First-principles data

PbIn$_2$Cl$_4$ in Pbam, no. 55
functional: HSE06
calculated E$_{gap}$: 2.89 eV

Sc8Ru2Sn in Imm2
functional: r²SCAN
average interband contribution to Im(ε) in the 800–2500 nm range: 30

AgBiW2O8 in C2/m
functional: r²SCAN
electron band mass: 1.90 m₀

Sc$_2$RhZn in Fm$\bar{3}$m, no. 225
functional: r²SCAN
reflectivity (450 nm): 37 %
reflectivity (550 nm): 30 %
reflectivity (633 nm): 38 %
reflectivity (650 nm): 40 %

K$_3$BaAc$_2$O$_6$ in C2/m, no. 12
functional: r²SCAN
density of electronic states at ε$_F$: 0.56 per eV per atom

VFeRu2 in Fm-3m
functional: r²SCAN
net magnetic moment μ: 1.17 μB per atom

Pb$_2$Ge(SeO$_3$)$_4$ in P2$_1$/c, no. 14
functional: r²SCAN
volume per atom: 14.7 A^3/atom

Ba2MgH6 in P-3m1
functional: r²SCAN
EFG tensor eigenvalue V$_{zz}$ for Ba: -4.18 ×10²¹ V/m²
asymmetry parameter of the electric field gradient at Ba: 0.00
absolute value of the nuclear quadrupole coupling constant of barium: 23.8 MHz
position of the highest-frequency peak in the barium NQR spectrum: 11.9 MHz
EFG tensor eigenvalue V$_{zz}$ for Mg: 0.79 ×10²¹ V/m²
asymmetry parameter of the electric field gradient at Mg: 0.00

La$_3$CoInS$_7$ in P6$_3$, no. 173
functional: r²SCAN
spin splitting between the valence band edges: 0.05 eV
conduction band edge splitting ΔE$_c$ between spin channels: 2.00 eV

CsCuZnS2 in Cmme
functional: r2SCAN+rVV10
volume per atom: 24.0 A^3/atom

Cu$_2$InGaS$_4$ in I$\bar{4}$2m, no. 121
functional: r²SCAN
G-modulus: 32.4 GPa
elastic modulus (E): 85.7 GPa
Poisson's ratio: 0.32
crystal density: 4.60 g/cm3
bulk modulus of elasticity: 80.1 GPa
Ranganathan–Ostoja-Starzewski anisotropy index: 0.93

HfGa$_3$ in Pm$\bar{3}$m, no. 221
functional: r²SCAN
bare Drude plasma energy: 7.99 eV
position of the lowest plasmon resonance: 15.23 eV
negative of the ratio of the real to the imaginary part of the permittivity at 633 nm: 0.64
solar absorptance α$_s$ (opaque): 27 %
visible light transmittance of a 10 nm film: 25 %
average interband contribution to Im(ε) in the 800–2500 nm range: 41

Cu$_3$CrF$_8$ in C2, no. 5
functional: r2SCAN+U
plasma frequency ω$_p$: 0.71 eV
r.m.s. Fermi speed: 1.22 ×10⁵ m/s
ρ$_0$ × λ: 134 ×10⁻¹⁶ Ω m²
lowest Drude plasma frequency: 0.01 eV
largest principal plasma frequency: 1.00 eV
ρλ along the most favorable axis: 70.5 ×10⁻¹⁶ Ω m²

C$_{18}$H$_{19}$N in C2, no. 5
functional: r2SCAN+rVV10
∂E$_g$/∂p: -67.5 meV/GPa
calculated ∂E$_g$/∂(ln V): 0.70 eV
calculated a$_V$ (lowest direct gap): 0.63 eV
bulk modulus of elasticity: 10.3 GPa

La$_8$NiSn$_2$ in C2/m, no. 12
functional: r²SCAN
bare Drude plasma energy: 1.97 eV
smallest principal Drude plasma energy ħω_p: 1.53 eV
position of the lowest plasmon resonance: 11.37 eV
negative of the ratio of the real to the imaginary part of the permittivity at 633 nm: 0.09
solar absorptance α$_s$ (opaque): 40 %
visible light transmittance of a 10 nm film: 23 %

PaTa$_3$O$_{10}$ in Fddd, no. 70
functional: r²SCAN
avg. Bader vol. (Pa): 16.5 Å³
avg. Bader vol. (Ta): 9.0 Å³
avg. Bader vol. (O): 14.6 Å³

ScMgAu$_2$ in P4/mmm, no. 123
functional: r²SCAN
volume per atom: 18.6 A^3/atom

Ta$_8$Au in I4/mmm, no. 139
functional: r²SCAN
ε$_2$ at 0.5 eV excluding the intraband (Drude) term: 112
ε$_2$ at 0.75 eV excluding the intraband (Drude) term: 66
ε$_2$ at 1 eV excluding the intraband (Drude) term: 48
ε$_2$ at 1.25 eV excluding the intraband (Drude) term: 39
ε$_2$ at 1.5 eV excluding the intraband (Drude) term: 29
ε$_2$ at 2 eV excluding the intraband (Drude) term: 21

scheelite-type samarium orthoarsenate
functional: r²SCAN
elastic constant C$_{16}$: -28.4 GPa

NiIrAs in P4/nmm, no. 129
functional: r²SCAN
calculated E$_{gap}$: 0.00 eV

potassium trifluorochromate(II) in P4/mmm, no. 123
functional: r2SCAN+U
number of electrons in occupied 3p states per K atom: 6.0
centre of gravity of the occupied K 3p states with respect to the top of the valence band: -14.60 eV
number of electrons in occupied 3d states per Cr atom: 4.3
centre of gravity of the occupied Cr 3d states with respect to the top of the valence band: -2.03 eV
number of electrons in occupied 2p states per F atom: 5.7
centre of gravity of the occupied F 2p states with respect to the top of the valence band: -6.38 eV

Pm$_2$UO$_6$ in Immm, no. 71
functional: r²SCAN
density of states effective mass for electrons: 11 m₀
electron effective density of states (Nc) at 300 K: 8.9e+20 cm^-3
gap to the next-higher conduction band: 0.40 eV
hole mass: 1.7 m₀
hole density-of-states effective mass: 2.8 m₀
valence-band effective DOS at 300 K: 1.2e+20 cm^-3

CsMnN$_2$ in Cmce, no. 64
functional: r²SCAN
mean Bader effective charge Q$_B$ of Cs: 0.82 e
mean Bader effective charge Q$_B$ of Mn: 1.51 e
mean Bader effective charge Q$_B$ of N: -1.16 e

Y$_2$PdZn$_3$Al$_4$ in P$\bar{4}$m2, no. 115
functional: r²SCAN
product of resistivity and electron mean free path along the least favourable axis: 14.6 ×10⁻¹⁶ Ω m²

AgCu2F4 in C2/c
functional: r²SCAN
elastic constant C$_{11}$: 70.1 GPa
elastic constant C$_{12}$: 61.7 GPa
elastic constant C$_{13}$: 46.7 GPa
elastic constant C$_{22}$: 141 GPa
elastic constant C$_{23}$: 63.0 GPa
elastic constant C$_{33}$: 85.6 GPa

tau-boride V$_2$Co$_{21}$B$_6$
functional: r²SCAN
number of electrons in occupied 3d states per V atom: 3.9
V 3d-band center vs. E$_F$ (occupied states): -2.59 eV
number of electrons in occupied 3d states per Co atom: 7.8
Co 3d-band center vs. E$_F$ (occupied states): -2.65 eV
number of electrons in occupied 2p states per B atom: 2.9
B 2p-band center vs. E$_F$ (occupied states): -4.76 eV

FeNi$_3$Pt in P$\bar{1}$, no. 2
functional: r²SCAN
calculated E$_{gap}$: 0.00 eV

Sc3AlO in Pm-3m
functional: r²SCAN
number of electrons in occupied 3d states per Sc atom: 1.9
Sc 3d-band center vs. E$_F$ (occupied states): -2.11 eV
number of electrons in occupied 3p states per Al atom: 2.7
Al 3p-band center vs. E$_F$ (occupied states): -2.29 eV
number of electrons in occupied 2p states per O atom: 4.9
O 2p-band center vs. E$_F$ (occupied states): -7.18 eV

Ta5W11 in Pm
functional: r²SCAN
ΔH$_f$: -0.09 eV/atom

Pd$_8$GeAs$_2$ in C2/m, no. 12
functional: r²SCAN
σ$_{abs}$/V for a small spherical nanoparticle in water at λ = 400–700 nm: 19 μm²/μm³
σ$_{abs}$/V for a small spherical nanoparticle in water at λ = 700–1350 nm: 5.5 μm²/μm³

AgPbBrCl$_2$ in P2$_1$/m, no. 11
functional: r2SCAN+rVV10
effective electron mass in the b direction: 0.40 m₀
electron effective mass in a direction tilted 19 degrees from the a axis: 0.47 m₀
m$_e$* at 19° from the ab-plane normal: 0.58 m₀

fcc Kr in Fm-3m
functional: r2SCAN+rVV10
ΔH$_f$: -0.14 eV/atom